Simulation summary

Compound	Symmetry	Functional	Plasma frequency [eV]	Rms Fermi velocity [×10⁵ m/s]	Resistivity times mean free path [×10⁻¹⁶ Ω m²]	Lowest plasma frequency [eV]	Highest plasma frequency [eV]	Resistivity times mean free path along best axis [×10⁻¹⁶ Ω m²]
MgAg$_{3}$Al$_{3}$	R-3	r2SCAN	5.44	9.31	16.4	5.25	5.81	14.3
YbNi2Zn3	P6/mmm	r2SCAN	4.91	4.80	10.6	3.94	6.42	6.42
SrCa$_{3}$GeSi$_{3}$	Pmm2	r2SCAN	2.48	4.13	35.7	1.69	3.05	24.3
V$_{2}$AuAl	P4/mmm	r2SCAN	3.88	4.83	16.7	3.04	4.24	14.0
ScNbAl$_{2}$	P4/mmm	r2SCAN	4.73	4.55	10.6	4.71	4.74	10.4
CaPt5As	R-3	r2SCAN	2.22	2.39	27.1	2.16	2.34	23.5
IrCu7Zn4	P-1	r2SCAN	5.04	6.40	13.3	4.13	5.64	10.7
MgAuZn	I4mm	r2SCAN	7.73	12.2	10.2	7.60	7.80	10.1